zinc-blende InP, Pt_In, lowest-energy configuration for each charge state / DD-r²SCAN (remark: the spin is unsure) / transition level above valence band (+1/0): 0.32 eV / pressure coefficient of the transition level's height above the valence band (+1/0): -3 meV/GPa / pressure coefficient of the transition level's depth below the conduction band (+1/0): 90 meV/GPa
TiSi2O6 (amorphous), reaction Si-O + NH3 → Si-NH2 + H-O of one molecule with one Si-O bond, single typical site, bond length 1.6 Å, target Si coordination: 4 O, leaving O coordination: 1 Si and 2 Ti, angles to the bond at O: 100°, 151° / r²SCAN on r²SCAN+rVV10 geometries (remark: barely checked against measurements; a learned potential made the glass; other bonds change too; probably about 0.2 eV too low, to judge by coupled cluster on molecules; the search is unsure in glasses with a metal; the attacked bond doesn't fully break; includes a lasting rearrangement of the glass) / transition-state energy (relative to the free gas and the empty glass): 2.05 eV
amorphous multicomponent oxide with In, Ga and Zn cations in a mole ratio of 2:3:1, O atom (of a hydroxyl; neighbours Zn at 1.94 Å (which has 5 O), In at 2.05 Å (6 O), In at 2.52 Å (6 O); H at 1.004 Å; 1.0 Å from the defect) at interstitial H (charge -1; as a hydroxyl; nearest metals Ga at 2.3 Å, Zn at 2.5 Å, In at 2.6 Å, Ga at 3.1 Å and In at 3.1 Å) / r²SCAN (remark: not checked against measurements; a learned potential made the glass; metals trap two of the electrons, and in HSE06 such forms are almost never as stable as charge +1; includes a lasting rearrangement of the glass; without the cell's charged background, about 0.2 eV higher per unit of positive charge; with the core hole its sign may differ) / initial-state O 1s binding-energy shift (relative to its element's mean in the defect-free film): 0.64 eV / initial-state O 1s binding-energy shift (relative to the same atom without the defect): 0.52 eV
the reaction NiN* → Ni* + N* on Al-terminated NiAl(100) / optB88-vdW//rev-vdW-DF2 (remark: this method puts whole depositions too far uphill) / reaction energy (each species adsorbed separately): -0.99 eV
Zr2Al2O7 (amorphous), reaction Zr-O + NH3 → Zr-NH2 + H-O of one molecule with one Zr-O bond, reacting bond 2.03 Å long, chosen for low transition-state and product energies, attacked atom Zr bonded to 7 O, leaving atom O bonded to 1 Al and 2 Zr, angles 104° and 129° to the bond / rev-vdW-DF2 on r²SCAN+rVV10 geometries (remark: barely checked against measurements; a learned potential made the glass; other bonds change too; probably about 0.2 eV too low, to judge by coupled cluster on molecules; the search is unsure in glasses with a metal; the attacked bond doesn't fully break) / transition-state energy (relative to the free gas and the empty glass): 1.28 eV
loss of one F atom from adsorbed SiF2N(CH3)2 to the Co/Si-terminated CoSi2(110) surface, leaving SiFN(CH3)2* and F* / optB88-vdW//rev-vdW-DF2 (remark: the same calculation in rev-vdW-DF2 missed its lab check) / activation barrier from the adsorbed reactant: 0.65 eV
HfZrO4 in Pc, monoclinic, Mg_Hf, polar o-phase, Hf/Zr on alternating (001) planes, q = -1, defect point group C1 / HSE06 at r²SCAN's lattice / mean distance from Mg to 5 O neighbours (for the defect's Mg): 2.124 Å
beta-Ga2O3 in C2/m, monoclinic, Al_Ga–Vac_O pair, mean bond lengths 1.91 Å to the 3 Ga neighbours of the O site and 2.00 Å to the 6 O neighbours of the Ga site, net magnetization 1 μB at charge +1 and 0 μB at charge 0, metastable configuration of charge 0 / DD-r²SCAN (remark: one charge is never the lowest (negative U); the pair isn't bound at some charges) / transition level above valence band (+1/0): 3.65 eV / transition level below conduction band (+1/0): 1.89 eV
Ge at the (10-13)[1-210] symmetric tilt grain boundary in hcp Ru, most stable site, one solute atom per 0.67 nm² / r²SCAN / shortest Ge-Ru distance from the solute: 2.49 Å / Bader charge of the Ge solute: 0.16 e / Voronoi volume of the Ge solute: 14.3 Å³
amorphous In-Zn oxide (In:Zn = 1:1), O atom (bonded to 1 In and 3 Zn; 2.95 Å from the defect) at interstitial H (charge -1; as H on metal; nearest metals Zn at 1.6 Å, In at 2.0 Å, In at 2.7 Å, Zn at 2.7 Å and Zn at 2.8 Å) / HSE06 on r²SCAN geometries (remark: such values missed their lab check; a learned potential made the glass; usually not the lowest form at this charge; includes a lasting rearrangement of the glass) / quadrupole coupling C_Q of ¹⁷O: -1.65 MHz
bare rutile-phase TiO2(110) slab, etch step *TiF + HF(g) → *TiF-F + H (on 1 O) (HF splitting its H-F bond; once the site has reacted with 1 HF), A = 1.15 nm² per surface cell / rev-vdW-DF2//r²SCAN+rVV10 (remark: not checked against measurements; sensitive to the slab's thickness) / adsorption energy before reaction (negative if bound): -0.78 eV / reaction energy (from the separated reactants to the product): -0.33 eV
4H-SiC in P63mc, hexagonal, Mg_Si–Vac_Si pair, both on k sites of Si, spin moment 0 μB in charge state 0 and 1 μB in charge state -1, metastable in charge state -1 / DD-r²SCAN (remark: the same atoms are lower as another defect; the spin is unsure; may be a broken-symmetry spin state) / mass-weighted displacement ΔQ between the charge states (0/-1): 0.90 amu^½ Å / largest displacement of an atom between the charge states (0/-1): 0.11 Å